Sc6OsBi2 in P-62m by DFT (r2SCAN) → total magnetic moment per atom 0.00 Bohr magnetons per atom
cubic Ca6IrSr2 in No. 225 by DFT (r2SCAN) (remark: the magnetic order is undecided) → total magnetic moment per atom 0.00 Bohr magnetons per atom
tetragonal K2Nb5O9 in No. 123 by DFT (r2SCAN) → total magnetic moment per atom 0.00 Bohr magnetons per atom
NiSnF4 in C2/c by r2SCAN+U → total magnetic moment per atom 0.00 Bohr magnetons per atom